DFT results

At the DFT-r2SCAN level, La4Ni2Zn3 (C2/m) shows a Zn 3d electron count per atom (filled states) of 9.9 and a centre of gravity of the occupied Zn 3d states with respect to the Fermi energy of -7.20 eV.
According to r2SCAN+rVV10, LaPdSb3 (Pbcm) has a Sb 5s electron count per atom (filled states) of 1.6, a centre of gravity of the occupied Sb 5s states with respect to the Fermi energy of -9.34 eV, a Sb 5p electron count per atom (filled states) of 3.3 and a centre of gravity of the occupied Sb 5p states with respect to the Fermi energy of -2.90 eV.
According to DFT-r2SCAN, Ir2Al3 (P-3m1) has an Ir 5d electron count per atom (filled states) of 8.2, a centre of gravity of the occupied Ir 5d states with respect to the Fermi energy of -3.13 eV, an Al 3p electron count per atom (filled states) of 2.0 and a centre of gravity of the occupied Al 3p states with respect to the Fermi energy of -4.02 eV.
According to DFT-r2SCAN, Pb2AuNpO8 (C2/m) has a Pb 6s electron count per atom (filled states) of 1.2, a centre of gravity of the occupied Pb 6s states with respect to the Fermi energy of -7.42 eV, a Pb 6p electron count per atom (filled states) of 0.8, a centre of gravity of the occupied Pb 6p states with respect to the Fermi energy of -4.50 eV, an Au 5d electron count per atom (filled states) of 8.8 and a centre of gravity of the occupied Au 5d states with respect to the Fermi energy of -4.19 eV.
According to DFT-r2SCAN, Ag2Zn5Ga (I4mm) has an Ag 4d electron count per atom (filled states) of 9.8, a centre of gravity of the occupied Ag 4d states with respect to the Fermi energy of -5.74 eV, a Zn 3d electron count per atom (filled states) of 10, a centre of gravity of the occupied Zn 3d states with respect to the Fermi energy of -8.15 eV, a Ga 4s electron count per atom (filled states) of 1.6 and a centre of gravity of the occupied Ga 4s states with respect to the Fermi energy of -6.84 eV.
According to DFT-r2SCAN, InIrSe3 (P3) has an In 5s electron count per atom (filled states) of 1.1, an occupied In 5s band centre relative to the VBM of -5.74 eV, an In 5p electron count per atom (filled states) of 1.6, an Ir 5d electron count per atom (filled states) of 7.7, an occupied Ir 5d band centre relative to the VBM of -2.49 eV and a Se 4p electron count per atom (filled states) of 4.4.
At the r2SCAN+rVV10 level, Ca6IrTe2 (P-62m) shows an Ir 5d electron count per atom (filled states) of 8.7, a centre of gravity of the occupied Ir 5d states with respect to the Fermi energy of -1.93 eV, a Te 5s electron count per atom (filled states) of 1.9, a centre of gravity of the occupied Te 5s states with respect to the Fermi energy of -12.51 eV, a Te 5p electron count per atom (filled states) of 5.3 and a centre of gravity of the occupied Te 5p states with respect to the Fermi energy of -4.20 eV.
According to DFT-r2SCAN, MgNiRuSi (F-43m) has a Ni 3d electron count per atom (filled states) of 9.0, a centre of gravity of the occupied Ni 3d states with respect to the Fermi energy of -2.56 eV, a Ru 4d electron count per atom (filled states) of 7.9, a centre of gravity of the occupied Ru 4d states with respect to the Fermi energy of -2.89 eV, a Si 3p electron count per atom (filled states) of 3.1 and a centre of gravity of the occupied Si 3p states with respect to the Fermi energy of -4.90 eV.
According to r2SCAN+U, CsFeMo2O8 (P-3) has a Cs 5p electron count per atom (filled states) of 6.0, an occupied Cs 5p band centre relative to the VBM of -5.53 eV, a Fe 3d electron count per atom (filled states) of 5.5, an occupied Fe 3d band centre relative to the VBM of -5.39 eV, a Mo 4d electron count per atom (filled states) of 3.4 and an occupied Mo 4d band centre relative to the VBM of -3.43 eV.
At the r2SCAN+U level, NaBa2Ni3O6 (C2/m) shows a Ba 5p electron count per atom (filled states) of 5.9, an occupied Ba 5p band centre relative to the VBM of -11.40 eV, a Ni 3d electron count per atom (filled states) of 8.3, an occupied Ni 3d band centre relative to the VBM of -2.50 eV, an O 2p electron count per atom (filled states) of 5.1 and an occupied O 2p band centre relative to the VBM of -2.95 eV.
At the DFT-r2SCAN level, Rh3Pt2B2 (C2/m) shows a Rh 4d electron count per atom (filled states) of 8.2, a centre of gravity of the occupied Rh 4d states with respect to the Fermi energy of -2.97 eV, a Pt 5d electron count per atom (filled states) of 8.9, a centre of gravity of the occupied Pt 5d states with respect to the Fermi energy of -3.57 eV, a B 2p electron count per atom (filled states) of 2.4 and a centre of gravity of the occupied B 2p states with respect to the Fermi energy of -5.22 eV.
According to DFT-r2SCAN, AgGeSbO5 (C2/c) has an Ag 4d electron count per atom (filled states) of 9.9, an occupied Ag 4d band centre relative to the VBM of -1.16 eV, a Ge 4s electron count per atom (filled states) of 0.5, an occupied Ge 4s band centre relative to the VBM of -8.81 eV, a Ge 4p electron count per atom (filled states) of 1.0 and an occupied Ge 4p band centre relative to the VBM of -5.61 eV.
At the DFT-r2SCAN level, WPdB (Cmcm) shows a W 5d electron count per atom (filled states) of 4.8, a centre of gravity of the occupied W 5d states with respect to the Fermi energy of -3.91 eV, a Pd 4d electron count per atom (filled states) of 9.2, a centre of gravity of the occupied Pd 4d states with respect to the Fermi energy of -3.65 eV, a B 2p electron count per atom (filled states) of 2.6 and a centre of gravity of the occupied B 2p states with respect to the Fermi energy of -6.13 eV.
According to DFT-r2SCAN, ScIn3S6 (P21/m) has a Sc 3d electron count per atom (filled states) of 1.6, an In 5s electron count per atom (filled states) of 0.9, an occupied In 5s band centre relative to the VBM of -6.17 eV, an In 5p electron count per atom (filled states) of 1.5, a S 3p electron count per atom (filled states) of 4.7 and an occupied S 3p band centre relative to the VBM of -2.44 eV.
At the DFT-r2SCAN level, YCu2Ge2 (I4/mmm) shows a Ge 4p electron count per atom (filled states) of 3.3 and a centre of gravity of the occupied Ge 4p states with respect to the Fermi energy of -3.63 eV.
At the r2SCAN+rVV10 level, BaIn2P2 (P21/c) shows a Ba 5p electron count per atom (filled states) of 6.0, an occupied Ba 5p band centre relative to the VBM of -13.51 eV, an In 5s electron count per atom (filled states) of 1.1, an occupied In 5s band centre relative to the VBM of -5.72 eV, an In 5p electron count per atom (filled states) of 1.9 and a P 3p electron count per atom (filled states) of 4.1.